{"formula": "rhombohedral Tl₄Cd₃F₁₂", "sg": "#166", "xc": "DFT-r2SCAN", "theoretical Eg [eV]": 3.28}
{"formula": "tetragonal PuZn₂Al₂", "sg": "#139", "xc": "DFT-PBE", "theoretical Eg [eV]": 0.00}
{"formula": "orthorhombic ThTiN₃", "sg": "#55", "xc": "DFT-r2SCAN", "theoretical Eg [eV]": 0.55}
{"formula": "Cs3AcCl6", "sg": "R-3c", "xc": "DFT-PBE", "theoretical Eg [eV]": 5.13}
{"formula": "orthorhombic YbLuCuSe₃", "sg": "#63", "xc": "r2SCAN+rVV10", "theoretical Eg [eV]": 0.18}
{"formula": "monoclinic Th(SO₄)F₂", "sg": "#15", "xc": "DFT-HSE06", "theoretical Eg [eV]": 7.42}
{"formula": "rhombohedral CsGa₂₇Ge₂₅Te₂₆", "sg": "#146", "xc": "r2SCAN+rVV10", "theoretical Eg [eV]": 1.06}
{"formula": "tetragonal PrAg₅Zn", "sg": "#119", "xc": "DFT-r2SCAN", "remark": "4f levels left out", "theoretical Eg [eV]": 0.00}